Relaxed structures from a DFT study of these cases:
- bulk polar (Pca21) Hf0.5Zr0.5O2; ordered alloy, stress-free
- bulk rock-salt TaN; stress-free
- a shorted capacitor of polar (Pca21) Hf0.5Zr0.5O2 (001) between Ta-ended TaN(111) electrodes; 8 cation planes thick, ordered alloy, rock-salt TaN strained to fit the film, abrupt single-domain model

They can include metastable forms, forms that only their symmetry keeps from distorting, and reference structures, such as a clean host or a free molecule. Many lattices were held, and may come from another functional. Learned potentials proposed many of the starting structures, and made any amorphous part.

A periodic stack of film and electrode (24 Hf, 33 N, 93 O, 40 Ta and 24 Zr atoms), relaxed in r2SCAN+rVV10 with its third lattice vector free:
214
Lattice="5.2453 0 0 0.0046 15.1053 0 0.5435 6.6313 31.0418" pbc="T T T"
Hf 0.048 9.894 0.044
O 0.882 6.46 0.706
O 3.54 10.834 0.706
O 3.564 0.864 0.775
O 0.901 1.365 0.798
O 3.474 5.794 0.787
O 0.909 11.501 0.856
O 1.42 3.832 1.065
O 4.175 8.425 1.053
O 1.532 8.873 1.077
O 4.077 13.481 1.061
O 1.456 13.919 1.053
O 4.1 3.434 1.166
Hf 0.198 2.454 2.434
Zr 2.812 4.769 2.437
Hf 0.228 7.459 2.418
Zr 2.854 9.906 2.41
Hf 0.205 12.579 2.428
Zr 2.818 14.905 2.406
O 4.572 0.818 3.244
O 1.952 1.454 3.229
O 4.576 5.842 3.234
O 1.948 6.467 3.201
O 4.593 10.909 3.221
O 1.956 11.531 3.232
O 3.878 3.459 3.72
O 1.225 3.808 3.69
O 3.885 8.511 3.651
O 1.238 8.845 3.658
O 3.871 13.555 3.67
O 1.24 13.909 3.675
Zr 2.525 7.487 4.939
Hf 5.149 9.845 4.942
Zr 2.51 2.447 4.983
Hf 5.129 4.81 4.974
Zr 2.523 12.525 4.968
Hf 5.135 14.89 4.964
O 3.397 5.81 5.723
O 0.772 6.471 5.736
O 3.409 10.841 5.708
O 0.772 11.504 5.735
O 3.398 15.88 5.729
O 0.762 1.436 5.763
O 1.456 3.822 6.246
O 4.117 8.481 6.218
O 1.473 8.849 6.214
O 4.108 13.518 6.224
O 1.464 13.89 6.222
O 4.099 3.451 6.258
Hf 0.219 2.478 7.511
Zr 2.842 4.824 7.508
Hf 0.228 7.5 7.486
Zr 2.851 9.849 7.483
Hf 0.223 12.536 7.484
Zr 2.835 14.896 7.498
O 1.969 6.513 8.239
O 1.977 11.544 8.217
O 4.597 5.837 8.275
O 4.597 10.872 8.268
O 4.593 15.916 8.268
O 1.961 16.582 8.265
O 3.896 3.463 8.798
O 1.251 3.838 8.797
O 3.904 8.491 8.769
O 1.262 8.866 8.763
O 3.902 13.536 8.753
O 1.254 13.901 8.752
Zr 2.502 2.477 10.05
Zr 2.518 7.492 10.033
Hf 5.145 9.832 10.023
Zr 2.528 12.526 10.004
Hf 5.142 14.889 10.017
Hf 5.121 4.811 10.052
O 3.375 5.795 10.785
O 0.753 6.483 10.795
O 3.41 10.848 10.787
O 0.775 11.507 10.768
O 3.391 15.891 10.758
O 0.776 16.533 10.856
O 4.083 3.446 11.349
O 1.438 3.823 11.343
O 4.105 8.474 11.312
O 1.467 8.854 11.306
O 4.101 13.537 11.276
O 1.467 13.877 11.256
Hf 5.452 12.543 12.509
Zr 2.8 14.928 12.537
Zr 2.845 4.809 12.603
Hf 0.23 7.488 12.569
Zr 2.888 9.844 12.564
Hf 5.468 17.589 12.603
O 4.591 5.818 13.345
O 1.969 6.522 13.316
O 4.614 10.875 13.336
O 1.928 11.504 13.339
O 4.536 15.936 13.34
O 1.906 16.563 13.42
O 1.237 13.93 13.745
O 1.32 8.897 13.832
O 3.884 13.528 13.789
O 3.882 3.423 13.925
O 1.258 3.868 13.898
O 3.977 8.491 13.869
Zr 2.431 12.576 15.046
Zr 2.485 7.548 15.091
Hf 5.224 9.852 15.127
Hf 5.031 14.869 15.067
Hf 5.019 4.715 15.177
Zr 2.345 17.626 15.248
O 3.856 11.246 15.9
O 1.086 6.142 15.976
O 3.736 6.158 15.96
O 0.997 16.224 16.114
O 3.639 16.181 16.052
O 1.215 11.179 16.209
O 1.1 13.677 16.158
O 3.731 13.739 16.291
O 0.999 3.605 16.448
O 1.291 8.64 16.391
O 3.988 8.694 16.379
O 3.672 3.64 16.49
Zr 2.755 10.05 17.325
Zr 2.43 5.215 17.496
Hf 5.089 7.198 17.497
Hf 5.028 12.618 17.462
Zr 2.407 14.965 17.546
Hf 4.885 17.223 17.451
N 4.196 5.499 18.649
N 1.54 6.92 18.717
N 4.04 11.245 18.717
O 1.5 12.829 18.683
O 1.439 9.976 18.908
O 1.611 19.068 18.899
Ta 3.231 12.935 19.938
Ta 0.589 14.501 19.889
Ta 3.294 7.007 19.996
Ta 0.664 5.474 20.079
Ta 0.681 8.398 20.106
Ta 0.575 11.435 20.116
Ta 3.259 16.091 20.097
Ta 0.759 17.592 20.121
Ta 3.402 19.076 20.068
Ta 3.19 9.969 20.174
N 4.13 14.445 21.188
N 4.168 5.499 21.341
N 4.151 11.534 21.348
N 4.247 17.603 21.328
N 4.161 8.441 21.355
N 1.4 13.005 21.413
N 1.409 15.967 21.417
N 1.429 6.953 21.52
N 1.472 19.134 21.531
N 1.38 9.983 21.553
Ta 4.758 13.042 22.727
Ta 2.462 14.528 22.681
Ta 4.767 15.992 22.668
Ta 2.47 17.525 22.716
Ta 2.483 5.483 22.806
Ta 4.754 6.961 22.835
Ta 2.461 8.466 22.827
Ta 4.753 9.975 22.809
Ta 2.464 11.481 22.767
Ta 4.78 19.065 22.794
N 0.6 14.526 23.832
N 0.592 17.508 23.844
N 0.587 8.476 23.935
N 0.58 11.518 23.876
N 0.596 5.459 23.951
N 3.01 13.021 24.197
N 3.026 16.019 24.185
N 2.993 19.025 24.216
N 2.997 6.968 24.325
N 2.994 9.998 24.273
Ta 1.153 13.039 25.324
Ta 4.083 14.523 25.331
Ta 1.171 16.027 25.313
Ta 4.085 17.541 25.336
Ta 1.137 6.969 25.423
Ta 4.066 8.499 25.434
Ta 1.143 10.008 25.369
Ta 4.082 11.522 25.368
Ta 1.153 19.018 25.382
Ta 4.06 20.519 25.425
N 2.181 14.515 26.748
N 2.175 8.52 26.784
N 2.163 11.524 26.766
N 4.772 12.975 26.847
N 4.75 16.059 26.821
N 2.159 17.527 26.754
N 2.15 20.511 26.809
N 4.747 6.929 26.902
N 4.774 10.052 26.882
N 4.742 19.018 26.885
Ta 3.936 14.488 28.141
Ta 1.267 15.992 28.148
Ta 1.304 6.974 28.21
Ta 3.936 8.521 28.219
Ta 1.294 9.976 28.198
Ta 3.857 11.536 28.191
Ta 1.297 13.048 28.164
Ta 3.841 17.499 28.159
Ta 1.244 19.04 28.225
Ta 3.907 20.533 28.265
O 4.731 16.033 29.411
O 4.755 10.158 29.549
O 2.031 11.526 29.512
O 4.838 12.971 29.497
O 2.065 17.494 29.499
O 4.713 18.891 29.503
Zr 3.042 8.94 30.93
Zr 3.134 14.041 30.945
Zr 3.086 19.111 30.925
Hf 5.67 11.481 31.009
Hf 5.693 21.591 30.967

A periodic stack of film and electrode (24 Hf, 33 N, 93 O, 40 Ta and 24 Zr atoms), relaxed in r2SCAN+rVV10 with its third lattice vector free:
214
Lattice="5.2453 0 0 0.0046 15.1053 0 2.1845 -2.7431 30.9085" pbc="T T T"
Zr 2.368 7.666 0
Zr 2.485 12.584 0.004
O 0.748 1.543 0.629
O 3.336 5.992 0.655
O 0.694 6.661 0.744
O 3.403 10.972 0.706
O 0.722 11.634 0.699
O 3.361 0.96 0.831
O 1.373 3.994 0.969
O 4.009 3.552 1.098
O 3.99 8.585 1.072
O 1.336 14.041 1.072
O 1.345 9.061 1.2
O 3.991 13.641 1.193
Hf 5.371 2.529 2.379
Zr 2.697 4.94 2.415
Zr 2.716 -0.114 2.498
Hf 5.356 7.641 2.485
Zr 2.765 10 2.499
Hf 5.376 12.664 2.459
O 4.48 5.936 3.13
O 1.905 11.706 3.14
O 4.5 0.901 3.201
O 1.852 1.595 3.152
O 1.859 6.647 3.156
O 4.537 10.97 3.185
O 3.772 3.571 3.643
O 1.128 3.95 3.606
O 3.812 8.599 3.69
O 1.176 9.009 3.725
O 3.811 13.627 3.722
O 1.156 14.028 3.697
Hf 5.016 4.917 4.933
Hf 5.019 -0.108 5
Zr 2.406 2.577 4.959
Zr 2.397 7.612 5.002
Hf 5.036 9.96 5.009
Zr 2.413 12.651 5.015
O 3.255 0.857 5.65
O 3.266 5.89 5.627
O 3.257 10.918 5.645
O 0.637 1.592 5.672
O 0.624 6.627 5.655
O 0.635 11.666 5.68
O 3.98 3.548 6.198
O 1.332 3.966 6.18
O 3.971 8.579 6.238
O 1.331 14.031 6.238
O 1.328 8.992 6.251
O 3.975 13.616 6.25
Zr 2.74 -0.101 7.525
Hf 5.365 2.595 7.484
Zr 2.739 4.936 7.488
Hf 5.366 7.627 7.512
Zr 2.743 9.966 7.532
Hf 5.369 12.662 7.523
O 1.888 1.632 8.149
O 1.892 6.667 8.148
O 4.519 0.883 8.18
O 4.515 5.915 8.17
O 4.524 10.941 8.182
O 1.899 11.705 8.155
O 3.817 3.557 8.734
O 1.172 3.972 8.729
O 3.824 8.583 8.772
O 1.175 9.003 8.779
O 3.824 13.621 8.773
O 1.181 14.04 8.768
Hf 5.023 -0.119 10.031
Zr 2.41 2.58 10.014
Hf 5.028 4.928 10.008
Zr 2.398 7.626 10.048
Hf 5.015 9.953 10.05
Zr 2.401 12.644 10.052
O 3.253 0.844 10.67
O 5.871 1.607 10.677
O 3.251 5.881 10.655
O 5.868 6.645 10.696
O 3.232 10.898 10.662
O 5.848 11.691 10.673
O 3.976 3.549 11.265
O 1.332 3.965 11.255
O 3.952 8.573 11.311
O 1.314 9.006 11.311
O 3.967 13.613 11.297
O 1.317 14.039 11.297
Hf 5.377 2.592 12.513
Zr 2.744 4.941 12.532
Zr 2.754 -0.127 12.557
Hf 5.373 7.647 12.565
Zr 2.739 9.973 12.597
Hf 5.366 12.646 12.559
O 1.917 1.639 13.146
O 4.561 10.883 13.143
O 1.928 11.757 13.111
O 4.544 0.871 13.201
O 4.541 5.894 13.174
O 1.908 6.675 13.181
O 1.194 -1.053 13.832
O 3.846 3.551 13.794
O 1.193 3.959 13.78
O 3.838 13.601 13.826
O 3.839 8.552 13.853
O 1.179 9.011 13.854
Zr 2.448 2.546 15.003
Hf 5.035 4.939 15.019
Hf 5.012 -0.126 15.064
Zr 2.392 7.601 15.101
Hf 4.959 9.947 15.092
Zr 2.344 12.659 15.086
O 3.137 10.848 15.474
O 5.782 11.735 15.546
O 3.268 0.837 15.648
O 5.941 1.575 15.709
O 3.278 5.876 15.666
O 5.847 6.653 15.686
O 1.346 3.962 16.303
O 1.211 -0.998 16.438
O 4.014 3.556 16.377
O 1.218 9.011 16.393
O 3.894 13.595 16.354
O 3.842 8.535 16.459
Hf 5.501 2.605 17.488
Zr 2.619 10.041 17.547
Hf 5.304 12.659 17.542
Zr 2.778 4.806 17.576
Hf 5.405 7.681 17.598
Zr 2.827 -0.242 17.66
O 4.546 10.767 17.815
O 1.979 12.004 17.854
O 4.115 1.297 18.127
O 1.68 6.398 18.084
O 1.562 1.28 18.567
O 4.346 6.124 18.578
Ta 4.513 10.68 19.83
Ta 1.85 12.118 19.913
Ta 4.145 1.562 20.106
Ta 1.534 3.084 20.076
Ta 1.683 6.118 20.093
Ta 1.488 0.029 20.238
Ta 4.176 4.636 20.18
Ta 4.169 7.599 20.219
Ta 1.71 9.15 20.246
Ta 4.263 -1.486 20.261
N 5.245 6.149 21.342
N 5.089 9.175 21.303
N 5.238 12.052 21.29
N 5.042 3.044 21.444
N 2.386 -1.466 21.526
N 2.419 1.587 21.479
N 2.388 4.512 21.533
N 2.429 10.68 21.533
N 5.058 0.145 21.559
N 2.362 7.595 21.573
Ta 3.394 6.083 22.633
Ta 3.449 9.129 22.716
Ta 5.788 -1.559 22.786
Ta 3.325 0.075 22.755
Ta 5.776 4.61 22.777
Ta 5.791 7.68 22.768
Ta 5.788 10.662 22.756
Ta 3.466 12.127 22.752
Ta 5.874 1.641 22.917
Ta 3.368 2.963 22.861
N 6.831 6.151 23.851
N 6.836 9.121 23.889
N 6.837 3.259 24.015
N 6.863 12.097 24.024
N 6.745 -0.038 24.052
N 4.016 4.682 24.141
N 4.025 -1.45 24.182
N 4.214 1.358 24.227
N 4.017 7.588 24.16
N 4.074 10.582 24.208
Ta 2.347 1.614 25.202
Ta 4.993 3.101 25.196
Ta 5.122 6.136 25.349
Ta 2.215 4.773 25.391
Ta 2.229 7.614 25.374
Ta 5.136 9.024 25.366
Ta 2.248 10.511 25.368
Ta 5.07 12.178 25.429
Ta 2.25 -1.489 25.474
Ta 5.094 -0.162 25.524
N 3.244 0.122 26.598
N 5.854 1.625 26.581
N 3.219 3.089 26.587
N 3.236 12.025 26.626
N 5.756 4.548 26.719
N 3.294 6.143 26.679
N 3.27 9.052 26.72
N 5.795 10.544 26.738
N 5.791 7.598 26.889
Ta 4.086 -1.497 27.875
Ta 6.764 0.082 27.907
Ta 4.157 1.584 27.948
Ta 6.701 12.089 27.91
Ta 6.69 3.034 27.968
Ta 4.025 4.559 28.002
Ta 4.124 10.61 28.025
Ta 6.688 6.043 28.072
Ta 6.696 9.132 28.125
Ta 4.025 7.536 28.186
N 5.875 -1.426 29.134
O 3.354 0.059 29.182
O 3.166 2.956 29.235
O 3.196 12.182 29.22
N 5.861 1.488 29.293
N 3.141 5.965 29.404
N 5.868 10.782 29.381
Zr 4.778 -0.208 30.727
Hf 7.187 2.278 30.9
Hf 7.298 7.248 30.866
Hf 7.109 12.313 30.867
